RPBE//rev-vdW-DF2 run on surface decomposition of SiCl3I* to SiCl3* + I* on the Si termination of tetragonal-phase MoSi2(112) (remark: not checked against measurements) finished: reaction energy (each species adsorbed separately) = -1.53 eV
r²SCAN+rVV10//rev-vdW-DF2 run on the reaction CH2C(C)C(CH2)CH2* → CH2C(C)C(CH)CH2* + H* on Ru(10-15) (remark: not checked against measurements) finished: reaction energy (each species adsorbed separately) = -0.27 eV
rev-vdW-DF2 run on Al(CH3)BrCl(ads) → Al(CH3)Br(ads) + Cl(ads) on Al-terminated γ-TiAl(110) (remark: this method puts whole depositions too far uphill) finished: reaction energy (each species adsorbed separately) = 0.17 eV
rev-vdW-DF2//r²SCAN+rVV10 run on otherwise clean Si(001)-2×1 under −3.0% in-plane strain, reaction SiH2* → SiH* + H* (decomposition of an adsorbed fragment; the group's H moves to a surface Si atom that is bonded to its site) bridging neighbouring atoms of two dimers in one row (Si and Si), in-plane supercell area 2.22 nm² (remark: not checked against measurements; a state with two lone dangling bonds may have a lower, spin-polarized form; its electronic state is in doubt) finished: reaction energy = 0.11 eV
optB88-vdW//rev-vdW-DF2 run on transfer of a single fluorine atom from adsorbed Al(N(CH3)2)F2 to the aluminum-terminated RuAl(100) surface leaving adsorbed Al(N(CH3)2)F (remark: this method puts whole depositions too far uphill) finished: reaction energy (each species adsorbed separately) = 0.68 eV
RPBE//rev-vdW-DF2 run on *Rh(CH2CHCH2)3 + *H → *Rh(CH2CHCH2)2 + *CH3CHCH2 on Rh(211) (remark: this method puts whole depositions too far uphill) finished: reaction energy (each species adsorbed separately) = -1.14 eV
rev-vdW-DF2 run on the reaction cyclo[C(CH2CH3)(SiH)CHCHCHCH]* → cyclo[C(CH2CH3)(Si)CHCHCHCH]* + H* on Si-terminated IrSi(011) (axes b < a < c) (remark: not checked against measurements) finished: reaction energy (each species adsorbed separately) = 0.16 eV
optB88-vdW//r²SCAN+rVV10 run on bare Mo(110) surface, reaction Hf(NEtMe)4 → Hf(NEtMe)3* + NEtMe* (Hf(NEtMe)4 = tetrakis(ethylmethylamido)hafnium), in-plane cell area 1.12 nm² (remark: not checked against measurements) finished: reaction energy (from the separated reactants to the adsorbed products, with the surface annealed) = -3.14 eV
HSE06-D3(BJ)//r²SCAN+rVV10 run on amorphous MoO3 with 4.1 OH per nm² (a model of molybdenum's native oxide), reaction O-[C3H9Si]* + Hf(NMe2)4 → O-Hf(NMe2)3* + [C3H9Si]NMe2 (Hf(NMe2)4 = tetrakis(dimethylamido)hafnium) at a full inhibitor layer of (dimethylamino)trimethylsilane (bound by SiMe3(NMe2) + H* → SiC3H9* + C2H7N; 2.7 per nm²), less one molecule per cell,, 1.46 nm² cell (remark: not checked against measurements; its electronic state is in doubt; may be too low, as electrons probably enter the slab's coarsely sampled conduction band; one patch of a glass that a learned potential made) finished: reaction energy (from the separated reactants to the adsorbed products) = -0.53 eV
rev-vdW-DF2//r²SCAN+rVV10 run on a-HfO2 with an OH site density of 6.7 sites/nm², reaction O-H* + Hf(NMe2)4 → O-Hf(NMe2)3* + HNMe2 (Hf(NMe2)4 = tetrakis(dimethylamido)hafnium) at a full inhibitor layer of CF3COOH (bound by CF3COOH + OH* → C2O2F3* + H2O; 4.2 per nm²), less one molecule per cell,, in-plane cell area 1.19 nm² (remark: not checked against measurements; one patch of a glass that a learned potential made) finished: reaction energy (from the separated reactants to the adsorbed products) = -0.75 eV, reaction energy (from the separated reactants to the separated products) = -0.47 eV
HSE06-D3(BJ)//r²SCAN+rVV10 run on amorphous TiO2 with 4.1 OH per nm², reaction O-H* + Ru(cymene)(chd) → O-Ru(cymene)(chd·H)* (Ru(cymene)(chd) = (1,3-cyclohexadiene)(p-cymene)ruthenium), 1.46 nm² cell (remark: not checked against measurements; one patch of a glass that a learned potential made) finished: reaction energy (from the separated reactants to the adsorbed products) = -1.92 eV
rev-vdW-DF2//r²SCAN+rVV10 run on bare W(110) surface, reaction HfCl4 → HfCl3* + Cl* at a full inhibitor layer of hexanethiol (bound by HexSH → C6H13S* + ½ H2; 6.1 per nm²), less one molecule per cell,, in-plane cell area 1.48 nm² (remark: not checked against measurements; the inhibitors move aside, over an unknown barrier; the reference layer relaxed to a lower form) finished: reaction energy (from the separated reactants to the adsorbed products) = -0.51 eV